[B3LYP-D4/C-PCM] transition state in the aqueous oxidation of the Si-Ge bond of SiH2(OH)-GeH3 (a cluster model of SiGe) by ClO⁻, 3 further explicit waters, etchant at 1 mol/L, one-step oxidation; at this point: Si-O forms, Ge-O forms, Si-Ge breaks and O-Cl breaks: Si-Ge distance (bond to the leaving group) = 2.405 Å, magnitude of the imaginary frequency = 96 cm-1, Si-O distance (forming bond) = 2.252 Å, angle between the forming bond and the bond to the leaving group = 80 degrees
[B3LYP-D4/C-PCM] first transition state in the aqueous oxidation of the Si-Ge bond of SiH(GeH3)2-GeH3 (a cluster model of SiGe) by H2O2 with NH3, 3 further explicit waters, etchant at 1 mol/L, its parts already together, multistep oxidation; at this point: Si-O forms: Si-Ge distance (bond to the leaving group) = 2.391 Å, magnitude of the imaginary frequency = 80 cm-1, Si-O distance (forming bond) = 2.239 Å, angle between the forming bond and the bond to the leaving group = 86 degrees